DFT results

Task: estimate the RPBE//r2SCAN+rVV10 result for the reaction AsH2* → AsH* + H* (decomposition of an adsorbed fragment; the group's H moves to a surface Si atom that is two bonds from its site, and its As atom bonds to a surface Si atom that is two bonds from its site) at the two atoms of one dimer (Si-AsH2 and Si-H) on otherwise unpassivated Si(001)-(2×1) (2.36 nm² cell) (remark: r2SCAN+rVV10 missed its lab check on barriers; a bare dimer is flat rather than buckled in some state; a spin crossing wasn't calculated; its electronic state is in doubt).
Answer: reverse barrier 1.34 eV

Task: estimate the HSE06-D3(BJ)//r2SCAN+rVV10 result for the reaction O-H* + O-AlCl2* → (O)2AlCl* + HCl (later ligand exchange; following O-H* + AlCl3 → O-AlCl2* + HCl; the grafted Al is bonded to one O and one OH of the surface) on amorphous SiO₂ with 4.1 OH/nm² (1.45 nm² cell) (remark: r2SCAN+rVV10 missed its lab check on barriers; one patch of a glass that a learned potential made; other bonds change too).
Answer: reverse barrier (from the adsorbed products) 0.38 eV and overall barrier (largest rise from any state to a later one, desorption included) 1.88 eV